[vdW-DF3-opt1] Cr2In [I4/mmm]: lowest optical phonon at the zone centre (negative if imaginary) = 160.1 cm⁻¹
[DFT (r2SCAN)] β-copper(I) tetraiodomercurate(II), -1.5% axial strain in the [001] direction: lowest optical phonon at the zone centre (negative if imaginary) = 36.98 cm⁻¹
[WC] Ca2MgNSb [P4/mmm]: lowest optical phonon at the zone centre (negative if imaginary) = 84.08 cm⁻¹
[PET-OMat-S (machine-learned potential)] Nb2TaRh [P4/mmm]: lowest optical phonon at the zone centre (negative if imaginary) = 107.8 cm⁻¹